First-principles data

Q: What does DFT-PBE give for ordered Cd0.5Zn0.5S (No. 156) (remark: doubtful: it includes the strain energy of another functional's geometry)?
A: The ΔE relative to Pm is 4.53 meV per atom.

Q: What does SCAN give for SiC (P-6m2) (remark: doubtful: it includes the strain energy of another functional's geometry)?
A: The ΔE relative to Pm is 440.4 meV per atom.

Q: What does DFT-r2SCAN give for zinc-blende GeC (No. 216)?
A: The ΔE relative to Pm is -459.3 meV per atom.

Q: What does DFT (LDA) give for ordered In0.75Ga0.25N (No. 186) (remark: doubtful: it includes the strain energy of another functional's geometry)?
A: The ΔE relative to Pm is -17.43 meV per atom.

Task: estimate the DFT-PBE result for cubic TiBaO3 (No. 221).
Answer: ΔE relative to Pm 18.10 meV per atom

Q: What does DFT-PBEsol give for ordered CdSe0.25Te0.75 (No. 160)?
A: The ΔE relative to Pm is 0.02 meV per atom.

Q: What does DFT-PBE give for zinc-blende Si0.5Ge0.5 (remark: doubtful: it includes the strain energy of another functional's geometry)?
A: The ΔE relative to Pm is 9.01 meV per atom.